First-principles data

ordered Si0.125Ge0.875 (space group Cm), neutral Si vacancy, 32-atom simulation cell, Si-rich chemical potentials | PBE | ΔEf: 2.03 eV
Ag3Pt (space group Pm-3m), neutral antisite Pt on the Ag sublattice, 32-atom simulation cell, Ag-rich chemical potentials | MACE-MPA-0 (machine-learned potential) | ΔEf: 0.14 eV
SnGe3 (space group Fmm2), neutral Sn-on-Ge antisite (next to 2 Ge and 2 Sn), 32-atom cell, Sn-rich | MACE-MPA-0 (machine-learned potential) | ΔEf: 0.29 eV
PtW (space group P4/mmm), neutral Pt vacancy, 32-atom simulation cell, W-rich chemical potentials | PET-MAD-S 1.6 (machine-learned potential) | ΔEf: 2.92 eV